crystal, case, functional, remark, incremental reaction energy per molecule from 0 to 0.7 molecules per nm² [eV], incremental reaction energy per molecule from 0.7 to 1.3 molecules per nm² [eV], incremental reaction energy per molecule from 1.3 to 2 molecules per nm² [eV], incremental reaction energy per molecule from 2 to 2.7 molecules per nm² [eV], incremental reaction energy per molecule from 2.7 to 3.4 molecules per nm² [eV]
clean (111) surface of copper, "inhibitor layer of pyrrole (bound by pyrrole → C4H4N* + ½ H2), 1.48 nm² periodic slab model", RPBE//r2SCAN+rVV10, r2SCAN+rVV10 missed its lab check on layers' densities and losses, 1.03, 1.10, 1.19, 1.16, 0.89